We ran optPBE-vdW on the (110) surface of ZrTi4Mn [C2/m] (7.8 Å film) (remark: doubtful: it includes the strain energy of another functional's geometry) and found that its surface energy is 1.7 J/m². When a neutral Ni vacancy in Ni2SnSb [P-6m2] (32-atom cell, from the pure elements) is calculated with r²SCAN+rVV10, the formation energy is 1.0 eV.